{"compound": "HfPbGeO5", "space_group": "C2/c", "method": "r2SCAN + spin-orbit coupling", "valence-band spin splitting [meV]": 0.00, "valence-band spin-splitting coefficient α [eV Å]": 0.00, "SOC-induced conduction-band spin splitting [meV]": 0.00, "conduction-band spin-splitting coefficient α [eV Å]": 0.00}
{"compound": "Sb4S5Cl2", "space_group": "Pnma", "method": "r2SCAN + spin-orbit coupling", "valence-band spin splitting [meV]": 0.00, "valence-band spin-splitting coefficient α [eV Å]": 0.00, "SOC-induced conduction-band spin splitting [meV]": 0.00, "conduction-band spin-splitting coefficient α [eV Å]": 0.00}
{"compound": "RbKSiS3", "space_group": "C2/m", "method": "r2SCAN + spin-orbit coupling", "valence-band spin splitting [meV]": 0.00, "valence-band spin-splitting coefficient α [eV Å]": 0.00, "SOC-induced conduction-band spin splitting [meV]": 0.00, "conduction-band spin-splitting coefficient α [eV Å]": 0.00}
{"compound": "AgNaCl2", "space_group": "R-3m", "method": "r2SCAN + spin-orbit coupling", "valence-band spin splitting [meV]": 0.00, "valence-band spin-splitting coefficient α [eV Å]": 0.00, "SOC-induced conduction-band spin splitting [meV]": 0.00, "conduction-band spin-splitting coefficient α [eV Å]": 0.00}
{"compound": "NpAgBaO5", "space_group": "C2/c", "method": "r2SCAN + spin-orbit coupling", "valence-band spin splitting [meV]": 0.00, "valence-band spin-splitting coefficient α [eV Å]": 0.00, "SOC-induced conduction-band spin splitting [meV]": 0.00, "conduction-band spin-splitting coefficient α [eV Å]": 0.00}
{"compound": "C8H5NO3", "space_group": "P21/c", "method": "r2SCAN + spin-orbit coupling", "valence-band spin splitting [meV]": 0.00, "valence-band spin-splitting coefficient α [eV Å]": 0.00, "SOC-induced conduction-band spin splitting [meV]": 0.00, "conduction-band spin-splitting coefficient α [eV Å]": 0.00}
{"compound": "MgCN2", "space_group": "R-3m", "method": "r2SCAN + spin-orbit coupling", "valence-band spin splitting [meV]": 0.00, "valence-band spin-splitting coefficient α [eV Å]": 0.00, "SOC-induced conduction-band spin splitting [meV]": 0.00, "conduction-band spin-splitting coefficient α [eV Å]": 0.00}
{"compound": "CoSCl", "space_group": "C2/m", "method": "r2SCAN + spin-orbit coupling", "valence-band spin splitting [meV]": 0.00, "valence-band spin-splitting coefficient α [eV Å]": 0.00, "SOC-induced conduction-band spin splitting [meV]": 0.00, "conduction-band spin-splitting coefficient α [eV Å]": 0.00}